Simulation summary

SnGe9 in No. 8; LDA (remark: doubtful: it includes the strain energy of another functional's geometry); formation enthalpy: 0.02 eV/atom
GeSb2S2Te2 in No. 160; HSE06; calculated Eg^dir: 0.149 eV
Ge3S5Se in No. 8; r²SCAN+D3(BJ); mass per unit volume: 4.158 g/cm3; average nearest-neighbor distance: 2.410 angstrom; a-axis lattice constant: 13.30 angstrom; b-axis length: 3.441 angstrom; lattice parameter c: 8.410 angstrom; conventional-cell β: 108.4 deg
CdLaYAl in No. 216; r²SCAN; mean density of states in a window of roughly ±0.2 eV centred on EF: 0.709 states/eV per atom; Fermi velocity averaged over the Fermi surface: 3.428 10⁵ m/s; Drude plasma energy ħω_p averaged over directions: 3.165 eV; ⟨ρλ⟩ (orientational average): 20.84 10⁻¹⁶ Ω m²